Computed values

[r2SCAN+rVV10] Fm-3m copper(110)/P21/m Nb2Se3(10-1) interface: work of separation = 1.35 J/m², shortest distance across = 2.36 Å, contact potential = -0.339 eV
[r2SCAN+rVV10] C2/m Ga2O3(100) on R-3 Y6WO12(11-20): work of separation = 0.943 J/m², shortest distance across = 1.87 Å, interface dipole = 1.36 eV
[r2SCAN+rVV10] P42/mnm magnesium fluoride (100)/R-3 zinc hexafluorostannate (01-12) interface, coincidence cell 2: work of separation = 0.601 J/m², shortest distance across = 1.90 Å, interface dipole = -0.835 eV
[r2SCAN+rVV10] I41/amd TiO2(112) on Pm-3m TlBr(100): work of separation = 0.265 J/m², shortest distance across = 2.85 Å, interface dipole = 0.562 eV